DFT results

Crystal; Case; Functional; Remark; Infrared intensity I⊥ (per cell, field perpendicular to the surface plane) [km/mol]
α-cristobalite SiO2(101) with 4.9 single silanols per nm²; band of the antisymmetric C-H stretch of CH3 bonded to Hf (2 modes per cell) at the reacting site after the step O-H* + Hf(MeCp)2Me(OMe) → O-Hf(MeCp)Me(OMe)* + MeCpH, 1.6 nm² cell; rev-vdW-DF2; "not checked against measurements; the product may have lower forms"; 5.1